Computed values

compound, symmetry, case, theory, remark, result
KAcCl₄, "P4/mmm, no. 123", "Ba dopant on a K site, 1 out of 4", DFT-r2SCAN, -, ΔE_sub 0.48 eV
VPt₄S₃Se₇, "Cm, no. 8", "sheet, 1 layer thick", r²SCAN+D3(BJ), doubtful, E_vac − E_CBM 4.88 eV
Cs₃KAg₂SbAs, "Pm, no. 6", -, DFT-HSE06, -, theoretical electronic band gap 1.61 eV
GdOCl, P4/nmm, -, DFT (LDA), -, magnetization M 2.33 Bohr magnetons per atom
SnS₂(110) surface, "I4̄2d, no. 122", 6.1-Å-thick slab, MS0, -, surface energy 0.35 J m⁻²
CaAl2Se4, Cccm, "Si substituting for Al, 1 in 12", DFT (LDA), doubtful: it includes the strain energy of another functional's geometry, ΔE_sub 2.56 eV
Ni2SnO4, Fd-3m, -, TM, doubtful: the cell isn't fully relaxed, magnetization M 0.57 Bohr magnetons per atom
Lu₄Zr₃O₁₂, "P1̄, no. 2", "Sc dopant on a Zr site (site 2 of 2), 1 out of 6", r²SCAN+rVV10, -, total spin moment m_s of the cell 1 μB; highest spin moment of any atom 0.189 μB
Pd₄AuSnAs₂, "Immm, no. 71", -, DFT (LDA), doubtful: it includes the strain energy of another functional's geometry, enthalpy of formation -0.30 eV atom⁻¹
CdCN2, R-3m, "Zr substituting for Cd, 1 in 8", DFT (LDA), doubtful: it includes the strain energy of another functional's geometry, ΔE_sub -2.18 eV
TaW₅Au₂, "P4̄m2, no. 115", -, EAM (force field), -, polycrystalline shear wave velocity 2.508 km s⁻¹; Debye characteristic temperature from elastic data 323.9 K
Ba₂CaRuSe₆, "C2/m, no. 12", -, DFT-PBEsol, -, volume per atom 26.8 Å³/atom